{"formula": "sixth intermediate in the aqueous cleavage of the Si-N bond of Si(NH2)2F-NHSiH3 (a cluster model of silicon nitride) by acid hydrolysis with H3O⁺", "case": "6 further explicit waters, etchant at 1 mol/L, associative path; at this point: adduct", "xc": "B3LYP-D4/C-PCM", "r(Si–N_leaving) [Å]": 1.966}
{"formula": "amorphous 1:1:2 indium-gallium-zinc oxide", "case": "Zn atom (bonded to 4 O; 2.47 Å from the defect) at an O vacancy holding two H (charge +2; as one H on metal and a hydroxyl; the missing O was bonded to 2 In and 2 Zn; nearest metals In at 2.0 Å, Zn at 2.5 Å, In at 2.8 Å, Zn at 3.1 Å and Zn at 3.5 Å)", "xc": "LAK on r²SCAN geometries", "remark": "such values missed their lab check; a learned potential made the glass", "nuclear quadrupole coupling constant C_Q of ⁶⁷Zn [MHz]": 23.7}
{"formula": "gas-phase dissociative electron attachment e⁻ + SiF3(OPh) → SiF2(OPh) + F⁻", "xc": "B2GP-PLYP-D3(BJ)//ωB97X-D3(BJ)", "remark": "not checked against measurements", "0 K thermochemical limit for the reaction [eV]": 3.59}
{"formula": "amorphous SiO2 surface bearing 4.1 OH groups per nm²", "case": "(tert-butylimido)tris(dimethylamido)tantalum adsorbed, lateral cell area 1.45 nm², under 10 Pa of gas", "xc": "transition-state theory on r²SCAN+rVV10", "remark": "not checked against measurements; one patch of a glass that a learned potential made; the slab has a lower form", "log10 of the equilibrium fractional coverage of the molecular (non-dissociated) precursor state at 250 °C, ignoring its reactions": -3.3}